Simulation summary

| Formula | System | Method | Remark | Result |
|---|---|---|---|---|
| gaseous Ti(OMe)4 | name: tetramethoxotitanium | ωB97M-V//ωB97X-D3(BJ) | - | change in the cation's energy on relaxing from the neutral's geometry -0.88 eV |
| gaseous ZnEt(CF3) | name: ethyl(trifluoromethyl)zinc | ωB97M-V//ωB97X-D3(BJ) | - | change in the cation's energy on relaxing from the neutral's geometry -0.65 eV |
| gaseous MnI(CO)5 | name: pentacarbonyliodomanganese | ωB97M-V//ωB97X-D3(BJ) | - | change in the cation's energy on relaxing from the neutral's geometry -0.29 eV; change in the anion's energy on relaxing from the neutral's geometry -0.93 eV |
| gaseous BH2(CO) | name: carbonyldihydridoboron | ωB97M-V//ωB97X-D3(BJ) | - | change in the cation's energy on relaxing from the neutral's geometry -0.34 eV; change in the anion's energy on relaxing from the neutral's geometry -0.11 eV |
| gaseous InMe2(acac) | name: (acetylacetonato)dimethylindium | ωB97M-V//ωB97X-D3(BJ) | - | change in the cation's energy on relaxing from the neutral's geometry -0.48 eV |
| gaseous CBr | name: bromomethylidyne radical | ωB97M-V//ωB97X-D3(BJ) | - | change in the cation's energy on relaxing from the neutral's geometry -0.26 eV; change in the anion's energy on relaxing from the neutral's geometry -0.28 eV |
| gaseous GaMe2(iBu) | name: isobutyldimethylgallium | ωB97M-V//ωB97X-D3(BJ) | - | change in the cation's energy on relaxing from the neutral's geometry -0.97 eV |
| gaseous SiBrI | name: bromoiodosilylene | ωB97M-V//ωB97X-D3(BJ) | - | change in the cation's energy on relaxing from the neutral's geometry -0.34 eV; change in the anion's energy on relaxing from the neutral's geometry -0.27 eV |
| gaseous BeMe | name: methylberyllium | ωB97M-V//ωB97X-D3(BJ) | - | change in the cation's energy on relaxing from the neutral's geometry -0.03 eV; change in the anion's energy on relaxing from the neutral's geometry -0.01 eV |
| gaseous Y(NH2)2 | name: diamidoyttrium | ωB97M-V//ωB97X-D3(BJ) | - | change in the cation's energy on relaxing from the neutral's geometry -0.11 eV; change in the anion's energy on relaxing from the neutral's geometry -0.02 eV |
| gaseous iBu | name: isobutyl radical | ωB97M-V//ωB97X-D3(BJ) | - | change in the cation's energy on relaxing from the neutral's geometry (the cation is rearranged) -1.82 eV |
| gaseous TaCl3(OEt) | name: trichloro(ethoxo)tantalum | ωB97M-V//ωB97X-D3(BJ) | - | change in the cation's energy on relaxing from the neutral's geometry -0.84 eV |
| gaseous CH3CHFCH3 | name: 2-fluoropropane | ωB97M-V//ωB97X-D3(BJ) | - | change in the cation's energy on relaxing from the neutral's geometry -0.91 eV |
| gaseous TiCl2I | name: dichloroiodotitanium | ωB97M-V//ωB97X-D3(BJ) | - | change in the cation's energy on relaxing from the neutral's geometry -0.23 eV; change in the anion's energy on relaxing from the neutral's geometry -0.43 eV |
| gaseous ZrOCl | name: chlorooxozirconium | ωB97M-V//ωB97X-D3(BJ) | - | change in the cation's energy on relaxing from the neutral's geometry -0.10 eV |
| gaseous ZnH(NiPr2) | name: (diisopropylamido)hydridozinc | ωB97M-V//ωB97X-D3(BJ) | - | change in the cation's energy on relaxing from the neutral's geometry -0.22 eV |
| gaseous CrO3 | name: chromium trioxide | ωB97M-V//ωB97X-D3(BJ) | spin-contaminated | change in the cation's energy on relaxing from the neutral's geometry -0.58 eV |
| gaseous AlF3(NHMe2) | name: (dimethylamine)trifluoroaluminium | ωB97M-V//ωB97X-D3(BJ) | - | change in the cation's energy on relaxing from the neutral's geometry (the cation is in loosely held pieces) -2.39 eV |
| gaseous n-C4F9 | name: nonafluorobutyl radical | ωB97M-V//ωB97X-D3(BJ) | - | change in the cation's energy on relaxing from the neutral's geometry -1.33 eV; change in the anion's energy on relaxing from the neutral's geometry -1.00 eV |
| gaseous In(SH)2 | name: bis(sulfanyl)indium | ωB97M-V//ωB97X-D3(BJ) | - | change in the cation's energy on relaxing from the neutral's geometry -0.93 eV; change in the anion's energy on relaxing from the neutral's geometry -0.52 eV |
| gaseous B(SMe)3 | name: tris(methanethiolato)borane | ωB97M-V//ωB97X-D3(BJ) | - | change in the cation's energy on relaxing from the neutral's geometry -0.07 eV |
| gaseous NbO | name: niobium monoxide | ωB97M-V//ωB97X-D3(BJ) | - | change in the cation's energy on relaxing from the neutral's geometry -0.05 eV; change in the anion's energy on relaxing from the neutral's geometry -0.01 eV |
| gaseous SiF3(NMe2) | name: (dimethylamino)trifluorosilane | ωB97M-V//ωB97X-D3(BJ) | - | change in the cation's energy on relaxing from the neutral's geometry -0.54 eV |
| gaseous InH(OMe)2 | name: hydridodimethoxoindium | ωB97M-V//ωB97X-D3(BJ) | - | change in the cation's energy on relaxing from the neutral's geometry (the cation is rearranged) -1.37 eV |